Calculated properties

| Crystal | Case | Functional | Remark | Result |
|---|---|---|---|---|
| AlH3(N(CH3)3) adsorbate on Ni(111) | - | rev-vdW-DF2 | - | minimum adsorbate–surface Al–Ni distance 2.27 Å; minimum adsorbate–surface H–Ni distance 1.56 Å; r(Al–N) within the adsorbate 2.00 Å; r(C–N) within the adsorbate 1.49 Å; r(Al–H) within the adsorbate 1.84 Å |
| AlMe2(OiPr) adsorbed on bare NiSi(010), in the setting Pnma, whose b is the shortest axis | coverage 0.44 per nm², intact | rev-vdW-DF2 | the thin slab distorts; the surface is metastable, as it has a lower form; at best metastable, as a reacted form is lower in r2SCAN+rVV10 | shortest Al-Ni bond length between adsorbate and surface 2.43 Å |
| Al(CH3CH(CH2)CH3)2(EtCp) adsorbed on Al/Ni-terminated NiAl(110) | - | rev-vdW-DF2 | some starts fell apart, so it may be short-lived | minimum adsorbate–surface Al–Ni distance 2.52 Å; minimum Al-Al bond length between adsorbate and surface 2.92 Å; minimum adsorbate–surface C–Al distance 2.52 Å; longest Al-C bond length in the adsorbate 2.18 Å; maximum C–C bond distance in the adsorbate 1.55 Å |